amorphous In-Zn oxide (In:Zn = 1:2), O atom (neighbours Zn at 1.99 Å (which has 4 O), Zn at 2.02 Å (4 O), Zn at 2.07 Å (4 O), In at 2.25 Å (5 O); 3.0 Å from the defect) at an O vacancy (charge +1; the missing O was bonded to 2 In and 1 Zn; nearest metals Zn at 1.7 Å, In at 1.8 Å, In at 2.3 Å, In at 3.3 Å and Zn at 3.6 Å) | HSE06 on r²SCAN geometries (remark: a learned potential made the glass; this form is never the stable one in HSE06) | s-orbital spin population in the atom's PAW sphere: 0.005 electrons | n<sub>p</sub>↑ − n<sub>p</sub>↓ within the atomic PAW sphere: 0.080 electrons
free-standing (101) slab of tetragonal (P42/nmc) HfO<sub>2</sub> with 5 cation layers, hkl in the 3.6 × 3.6 × 5.2 Å cell setting, 1×2 surface supercell, pristine surfaces | r²SCAN on r²SCAN+rVV10 geometries (remark: not checked against measurements; it may have no barrier to the lower form; only metastable) | surface energy γ (mean of both faces): 1.30 J/m2 | energy difference E − E<sub>m</sub> (m: bulk monoclinic P21/c phase): 509.0 meV per cation | magnitude of the vacuum-level offset between the two faces: 0.01 eV
Ta3N5 in Cmcm, interstitial C, with the pure elements as reservoirs | rev-vdW-DF2 with HSE06 band edges (remark: a lower state may be missing; not checked against measurements) | defect formation energy at mid-gap: 1.02 eV | most stable charge state with the Fermi level at midgap: 4 e
the reaction BO* → B* + O* on Al-terminated γ-TiAl(110) | r²SCAN+rVV10//rev-vdW-DF2 (remark: not checked against measurements; the slab's lower magnetic state isn't used) | energy change of the surface reaction, each species adsorbed on its own: -0.34 eV
polar orthorhombic (Pca21) HfO2 with Ti on 6.25% of the cation sites, (001) film at 0% biaxial strain, one quasi-random Hf30Ti2O64 cell, single domain, axis 1 the long one and 3 along the polarization as counted from fluorite | DFT (PBEsol) (remark: not checked against measurements) | elastic modulus C44: 88 GPa | elastic modulus C55: 85 GPa | elastic modulus C66: 130 GPa
reaction Ru(tmm)(CO)3(g) + SiH3CH3(g) → RuSi(s) + 5/3 CH3CCH(g) + 3 CO(g) + 8/3 H2(g), tmm: trimethylenemethane | RPBE//rev-vdW-DF2 (remark: this method missed its lab check, putting depositions too far uphill) | E<sub>elec</sub>(products) − E<sub>elec</sub>(reactants): 4.10 eV | Gibbs reaction energy at 200 °C, all gases at 1 bar each: 0.02 eV | Gibbs reaction energy at 300 °C, all gases at 1 bar each: -0.72 eV | Gibbs reaction energy at 400 °C, all gases at 1 bar each: -1.46 eV
cubic indium monoarsenide in #216, Li interstitial (Li<sub>i</sub>) | HSE06 + a hydrogenic model with r²SCAN's band mass (remark: a lower state may be missing; spin-orbit coupling matters here, and is left out; this method missed its lab check) | trap level E<sub>t</sub> − E<sub>v</sub> (0/+): 0.43 eV | trap depth E<sub>c</sub> − E<sub>t</sub> (0/+): 0.00 eV
cubic scandium(III) oxide in #206, H interstitial (H<sub>i</sub>), charge +1, C1 symmetry, atom: the defect's H, with 1 O and 1 Sc as neighbours | r2SCAN meta-GGA | largest eigenvalue of the on-site force-constant matrix (all other atoms held fixed): 33.1 eV/Å² | intermediate principal value of the onsite force-constant tensor Φ<sub>ii</sub> (all other atoms clamped): 4.27 eV/Å² | on-site force constant along the softest direction (all other atoms fixed): 2.70 eV/Å² | E<sub>ZP</sub>(H) − E<sub>ZP</sub>(D) in the harmonic approximation: 87 meV
amorphous InGaZnO<sub>4</sub> network, reaction Zn-O + H2O → Zn-OH + H-O of one molecule with one Zn-O bond, at one 2.06 Å bond picked as typical, with the attacked Zn bonded to 5 O, and the leaving O to 1 Ga, 1 Zn and 2 In at angles of 95°, 104° and 125° to the bond, before the molecule comes | r²SCAN+rVV10 (remark: a learned potential made the glass) | partial charge of the attacked zinc from Bader analysis: 1.34 e | AIM charge on the departing oxygen atom: -1.28 e
CH<sub>2</sub>CO* → CH<sub>2</sub>C* + O* on Ru(10-11) | rev-vdW-DF2 (remark: this method missed its lab check) | activation energy from the adsorbed reactant: 0.81 eV | apparent activation barrier, referenced to the gas-phase reactant: -1.77 eV
heavily doped SiGe (F-43m) with 0.926% substitution of Si by N ([N] = 2.2×10²⁰ cm⁻³), long-range-ordered alloy, regularly spaced neutral dopants, constrained to the pristine r2SCAN cell, no SO coupling | r2SCAN meta-GGA (remark: not checked against measurements) | M<sub>rms</sub>·V<sub>cell</sub> for dopant scattering of electrons (q = 0.38 Å⁻¹, states 0.00 eV from E<sub>c</sub>): 110 eV Å³
the reaction Ta(NH2)Cl5* + H* → Ta(NH2)Cl4* + HCl* on N-terminated ε-TaN(10-11) | RPBE//rev-vdW-DF2 (remark: only an estimate, as no saddle converged; a reactant or product has no intact minimum) | reaction barrier referenced to the separately adsorbed reactants: 3.53 eV
clean (0001) face of Al<sub>2</sub>O<sub>3</sub> in the alpha phase, I atom (bonded to Hf) of intact adsorbed HfI4, surface concentration Γ = 0.73 nm⁻² | r²SCAN on r²SCAN+rVV10 geometries (remark: at best metastable, as a reacted form is lower) | net Bader charge of the iodine atom in the ground state: -0.56 e | Bader atomic charge q(I) in the core-hole final state, hole charge counted: 0.07 e | adsorbate Bader electron gain in the core-hole state (overstates charge transfer): 0.18
clean Si(001)-(2×1) with a single subsurface P dopant atom just under the site, reaction BH3(g) → BH2* + H* (dissociative adsorption) at the two atoms of one dimer (bare Si and bare Si), surface supercell of 2.36 nm² | rev-vdW-DF2//r²SCAN+rVV10 (remark: not checked against measurements) | ΔE<sub>rxn</sub> from the separated reactants to the product: -1.91 eV
2×1-reconstructed Si(100) with both atoms of each dimer terminated by one H apiece, reaction Si-H* + MoO2Cl2 → Si-(MoO2Cl2·H)*, supercell area of 1.18 nm² | r²SCAN+rVV10 (remark: not checked against measurements) | reaction energy to the adsorbed products, relative to the separated reactants: -0.62 eV
oxygen adatom defect on an unsupported 2H-MoS<sub>2</sub> monolayer with 4% in-plane biaxial tensile strain | HSE06 hybrid DFT (remark: not checked against measurements) | formation enthalpy of the neutral defect with respect to O<sub>2</sub>(g): -0.43 eV
Pb<sub>2</sub>Rh in #140, DFT-r2SCAN optimised crystal structure | HSE06 + Boltzmann transport with a constant mean free path (remark: not checked against measurements) | three-axis average of the transverse orbital MR at a field-mean free path product of 100 T nm: 2.9 % | three-axis average of the transverse orbital MR at a field-mean free path product of 1000 T nm: 68 % | orbital Δρ<sub>∥</sub>/ρ<sub>0</sub> averaged over three axes at Bℓ = 100 T·nm: 1.5 % | orbital Δρ<sub>∥</sub>/ρ<sub>0</sub> averaged over three axes at Bℓ = 1000 T·nm: 27 %
pair of neutral N and Lu atoms in vacuum, lowest-lying state found, unrestricted orbitals | scalar-relativistic r²SCAN (remark: spin-contaminated, so the true ground state's may differ) | N<sub>α</sub> − N<sub>β</sub> at R = 1 Å: 0.00 | N<sub>α</sub> − N<sub>β</sub> at R = 1.1 Å: 0.00 | N<sub>α</sub> − N<sub>β</sub> at R = 1.2 Å: 0.00 | N<sub>α</sub> − N<sub>β</sub> at R = 1.5 Å: 0.00 | N<sub>α</sub> − N<sub>β</sub> at R = 1.6 Å: 0.00
the reaction Al(CH3)(Cp)* → Al(Cp)* + CH3* on Al-terminated θ-CuAl2(001) | harmonic transition-state theory on rev-vdW-DF2 (remark: this method missed its lab check on barriers; the barrier may be far too high, as the path may not begin at the reactant's lowest pose; the path may not begin at the reactant's pose) | log10 of the reverse rate coefficient in s⁻¹ per surface site at 300 °C, for unit coverages of the reacting species: 8.1
Cl at the Σ13 (431)[-111] symmetric tilt grain boundary in bcc Mo, 1 solute atom per 1.01 nm² | DFT (PBEsol) (remark: only its sign in r2SCAN was checked against measurements) | ΔW<sub>sep</sub> per solute atom (Rice-Wang), solute at the most stable site of either fracture surface, negative for embrittlement: -4.49 eV
amorphous SiO<sub>2</sub> with 4.1 OH groups per square nanometer, reaction O-H* + O-Hf(OH)3* → (O)2Hf(OH)2* + H2O (condensation; following O-H* + HfCl4 → O-HfCl3* + HCl and then O-HfCl3* + H2O → O-HfCl2(OH)* + HCl and then O-HfCl2(OH)* + H2O → O-HfCl(OH)2* + HCl and then O-HfCl(OH)2* + H2O → O-Hf(OH)3* + HCl; the grafted Hf is bonded to one O and one OH of the surface), surface supercell of 1.45 nm² | r²SCAN+rVV10 (remark: one patch of a glass that a learned potential made) | QTAIM (Bader) charge of the reacting Hf atom at the transition state: 2.73 e | QTAIM (Bader) charge of the reacting H atom at the transition state: 0.64 e
H_i in a-In-Ga-Zn-O (In:Ga:Zn = 5:1:3), averaged over samples | HISS + transition-state theory with r²SCAN prefactors (remark: a learned potential made the glass; the activation energy is too high, to judge by measurements) | activation energy of the defect's diffusivity at charge +1, 100 to 400 °C: 1.51 eV
splitting off of C from adsorbed CCC, leaving adsorbed C2, on Si-terminated tetragonal WSi<sub>2</sub>(112) | r²SCAN+rVV10//rev-vdW-DF2 (remark: the same calculation in rev-vdW-DF2 missed its lab check; the surface itself rearranges) | activation energy from the adsorbed reactant: 2.10 eV
wurtzite-type GaN with gadolinium substituted on 8.33% of the cation sites, (0001) film, ε<sub>xx</sub> = ε<sub>yy</sub> = +1%, single SQS cell (Ga<sub>44</sub>Gd<sub>4</sub>N<sub>48</sub>), single ferroelectric domain | DFT (PBEsol) (remark: the same calculation in r2SCAN+rVV10 missed its lab check) | d<sub>33</sub>,f along the film normal: 3.95 pm/V
adsorbed Mo(HCl)NCl3 on β-phase Mo2N(001) with a mixed Mo–N termination | rev-vdW-DF2 (remark: some starts fell apart, so it may be short-lived) | net charge of the adsorbed species by Bader analysis: -1.35 e | ΔΦ<sub>ads</sub> at an area of 1.08 nm² per adsorbate: 0.15 eV | highest adsorbate normal-mode frequency (harmonic approximation): 2704 cm⁻¹
rutile-phase TiO<sub>2</sub> containing 1 Lu in place of Ti and 1 F in place of O per 8 formula units, lowest-energy config. found, stress = 0, s.g. Imm2, ideal-rutile axes a ≤ b | r²SCAN+rVV10 (remark: not checked against measurements; undoped rutile TiO2 comes out much too soft; includes local shifts around the defects) | average polar displacement of Ti along a: 0.027 angstrom | mean polar displacement Δ_Ti along b: 0.027 angstrom | mean polar displacement Δ_Ti along c: 0.000 angstrom | ionic dipole moment per unit volume from formal charges: 5.5 μC/cm2
amorphous InGaO_x (In/Ga = 1/1), O atom (bonded to 3 In and 1 Ga; to 2 In and 1 Ga without the defect; 3.31 Å from the defect) at an O vacancy (charge 0; the missing O was bonded to 2 In and 1 Ga; nearest metals Ga at 1.5 Å, In at 1.7 Å, In at 2.7 Å, Ga at 3.1 Å and Ga at 3.2 Å) | r2SCAN meta-GGA (remark: not checked against measurements; a learned potential made the glass; with the core hole its sign may differ) | initial-state contribution to the O 1s binding energy shift from the average over O atoms in the defect-free film: 0.27 eV | initial-state O 1s core-level shift (CLS) from the same atom's binding energy in the pristine structure: 0.26 eV
an isolated pair of neutral Ga and Bi atoms, lowest electronic state found, classical scattering by the repulsive part of the potential, by centre-of-mass energy | scalar-relativistic MP2 (remark: not checked against measurements) | transport cross section at 100 eV: 4.83 Å² | transport cross section at 300 eV: 3.17 Å²
SrGaGe in P63/mmc, r2SCAN structure | r2SCAN meta-GGA | ballistic-limit conductance per cross-sectional area, current crossing the (0001) plane: 0.314 ×10¹⁵ S/m² | ballistic-limit conductance per cross-sectional area, current crossing the (10-10) plane: 0.224 ×10¹⁵ S/m² | ballistic-limit conductance per cross-sectional area, current crossing the (11-20) plane: 0.223 ×10¹⁵ S/m² | ballistic-limit conductance per cross-sectional area, current crossing the (10-11) plane: 0.231 ×10¹⁵ S/m²
SiO<sub>2</sub> on (001) silicon (model 2), Si atom (bonded to 4 Si at 2.33 to 2.48 Å; 2.6 Å from the defect's centre; 3.6 Å into the Si from the interface) at interstitial H (charge -1; 2.5 Å into the Si from the interface) in a stack | PBEsol ΔSCF on HSE06 geometries (remark: atoms' shifts narrowly missed their lab check; one small model of the interface; the frozen core made Si's shifts 12% too large in test molecules) | binding-energy shift of the Si 2p photoemission line from its mean position in the defect-free Si interior: -0.69 eV | Si 2p initial-state shift with respect to the average binding energy in the interior of the silicon without the defect: -0.68 eV | ΔBE(Si 2p), final-state term, w.r.t. mean line inside defect-free Si: -0.01 eV
Ge(100)-2×1 with the dangling bond of every dimer atom saturated by one H, etch step (*Ge)2(*GeH)GeF + HF(g) + H2O(g) → (*Ge)(*GeH)GeF2 + *GeH + H2O(g) (HF breaking the Ge-Ge back bond, with H2O as the proton's relay), in-plane cell area of 1.28 nm² | r²SCAN+rVV10 | zero-point contribution to the activation barrier measured from the adsorbed reactant: -0.15 eV | ZPE correction to the transition-state energy relative to the separated reactants: 0.03 eV | ΔZPE for co-adsorption of both molecules prior to reaction: 0.18 eV | ZPVE term in ΔE<sub>r</sub> (sep. reactants → sep. products): 0.00 eV
polar Pca2₁ phase of ZrO<sub>2</sub> with 3.12 cat.% Mg and compensating vacancies on 1.56% of O sites, (001) thin film, in-plane biaxial strain -2%, one Zr<sub>31</sub>MgO<sub>63</sub> quasirandom supercell, homogeneous ferroelectric switching along the polar/spacer layer-exchange path | r²SCAN+rVV10 | volume per cation site at the transition state: 32.98 Å3 | calculated bandgap (at the transition state): 4.21 eV